Calculations on BaAuZn11 (space group C2/m) with r²SCAN yield an electrons per atom (filled shells, Ba 5p) of 6.0, a band centre from the Fermi level (filled shells, Ba 5p) of -13.18 eV, an electrons per atom (filled shells, Au 5d) of 9.8, a band centre from the Fermi level (filled shells, Au 5d) of -5.20 eV, an electrons per atom (filled shells, Zn 3d) of 10 and a band centre from the Fermi level (filled shells, Zn 3d) of -7.58 eV.